DFT results

[r2SCAN] Pd₃Pt₄In (space group I4/mmm): indium 5p occupation number per atom = 2.0, band center ε_5p − EF of occupied In states = -4.43 eV
[r2SCAN] TaCo₃B₂ (space group P6/mmm): tantalum 5d occupation number per atom = 3.9, band center ε_5d − EF of occupied Ta states = -3.18 eV, cobalt 3d occupation number per atom = 7.8, band center ε_3d − EF of occupied Co states = -2.60 eV, boron 2p occupation number per atom = 2.7, band center ε_2p − EF of occupied B states = -4.87 eV
[r2SCAN] Sc₂Mg₃Ga₃ (space group Pm): scandium 3d occupation number per atom = 2.1, band center ε_3d − EF of occupied Sc states = -1.66 eV, gallium 4s occupation number per atom = 1.4, band center ε_4s − EF of occupied Ga states = -6.44 eV, gallium 4p occupation number per atom = 2.9, band center ε_4p − EF of occupied Ga states = -2.61 eV
[r2SCAN] La₂Pt₄AuP₃ (space group P-4m2): gold 5d occupation number per atom = 9.6, band center ε_5d − EF of occupied Au states = -4.77 eV, phosphorus 3p occupation number per atom = 3.6, band center ε_3p − EF of occupied P states = -4.67 eV
[r2SCAN] K₂Pt(PO₄)₂ (space group P-3): oxygen 2p occupation number per atom = 5.0, barycentre of the filled part of the O 2p band referenced to the valence band edge Ev = -3.38 eV
[r2SCAN] CuFeAlS₄ (space group P4₁22): copper 3d occupation number per atom = 9.6, band center ε_3d − EF of occupied Cu states = -2.40 eV, iron 3d occupation number per atom = 6.4, band center ε_3d − EF of occupied Fe states = -3.27 eV, aluminum 3p occupation number per atom = 1.7, sulfur 3p occupation number per atom = 4.7
[r2SCAN+rVV10] C₂₆H₃₀N₈NiS₄ (space group P-1): nickel 3d occupation number per atom = 8.7, barycentre of the filled part of the Ni 3d band referenced to the valence band edge Ev = -1.84 eV, carbon 2p occupation number per atom = 2.6, barycentre of the filled part of the C 2p band referenced to the valence band edge Ev = -6.37 eV, nitrogen 2p occupation number per atom = 3.1, barycentre of the filled part of the N 2p band referenced to the valence band edge Ev = -5.30 eV
[r2SCAN] AcTh₂GeN₅ (space group I4/mcm): actinium 6d occupation number per atom = 1.2, barycentre of the filled part of the Ac 6d band referenced to the valence band edge Ev = -2.49 eV, actinium 5f occupation number per atom = 0.4, barycentre of the filled part of the Ac 5f band referenced to the valence band edge Ev = -2.05 eV, thorium 6d occupation number per atom = 1.7, barycentre of the filled part of the Th 6d band referenced to the valence band edge Ev = -2.84 eV
[r2SCAN] La₃Pd₄Al₂ (space group C2/m): aluminum 3p occupation number per atom = 2.1, band center ε_3p − EF of occupied Al states = -2.42 eV
[r2SCAN] Ba₃Ag₂Ge₄ (space group C2/m): germanium 4p occupation number per atom = 3.4, band center ε_4p − EF of occupied Ge states = -2.10 eV
[r2SCAN] NaCe₃GeS₇ (space group P6₃): cerium 5d occupation number per atom = 1.7, cerium 4f occupation number per atom = 1.2, barycentre of the filled part of the Ce 4f band referenced to the valence band edge Ev = -0.25 eV, germanium 4s occupation number per atom = 1.2, barycentre of the filled part of the Ge 4s band referenced to the valence band edge Ev = -10.92 eV, germanium 4p occupation number per atom = 2.1
[r2SCAN] CaCeReH₆ (space group F-43m): cerium 5d occupation number per atom = 1.9, barycentre of the filled part of the Ce 5d band referenced to the valence band edge Ev = -3.87 eV, cerium 4f occupation number per atom = 1.2, barycentre of the filled part of the Ce 4f band referenced to the valence band edge Ev = -0.26 eV, rhenium 5d occupation number per atom = 6.5, barycentre of the filled part of the Re 5d band referenced to the valence band edge Ev = -2.19 eV